compound, space group, system, method, remark, result
Rb₄MoS₄, No. 215, -, PBE, -, ΔHf -0.87 eV atom⁻¹
ordered Al₀.₅In₀.₅P₀.₂₅As₀.₇₅, No. 38, -, PBEsol, -, calculated density 4.533 g/cc; mean nearest-neighbour distance 2.472 angstrom; lattice parameter a 4.114 angstrom; b-axis length 8.251 angstrom; lattice parameter c 11.64 angstrom; average distance between In and its 4 nearest neighbours 2.595 angstrom
Nb₂Mo₃, No. 12, -, r2SCAN+SOC, -, N(E) within ~0.2 eV of EF 0.523 states/eV per atom
ZnGeN₂, No. 166, "Ge_Zn⁰ defect, 28-atom supercell, elemental reference states", SevenNet-0+D3(BJ) (machine-learned potential), -, ΔEf 2.38 eV
Mn₂InB₂, No. 65, "(100) facet, 8.6 Å thick film", PBEsol, doubtful, N(E) within ~0.2 eV of EF 1.016 states/eV per atom
Co2NiSi6, C2/m, "neutral Ni vacancy, 36-atom cell, from the pure elements", r2SCAN, doubtful: it includes the strain energy of another functional's geometry, ΔEf 2.82 eV
MgInAl₂Si₂, No. 31, "(100) facet, 6.0 Å thick film", LDA, -, N(E) within ~0.2 eV of EF 0.253 states/eV per atom
Sc4CN3, Pm-3m, -, PBEsol, -, ΔHf -1.60 eV atom⁻¹
ordered Sn₀.₅Ge₀.₅S₂, No. 88, "nanosheet, 1 monolayer", r2SCAN+D3(BJ), -, conduction-band effective mass 0.32 m₀
ordered In₀.₅Ga₀.₅S₀.₂₅Se₀.₇₅, No. 8, "nanosheet, 1 monolayer", PBE+D3(BJ), doubtful, reciprocal of the direction-averaged inverse hole effective mass 3.689 m₀
WS2, P63/mmc, "sheet, 2 layers", PBE+D3(BJ), -, cleavage energy 0.58 J m-2
W₄Cr, No. 166, "(0001) facet, 4.5 Å thick film", PBE, -, vacuum work function 3.86 eV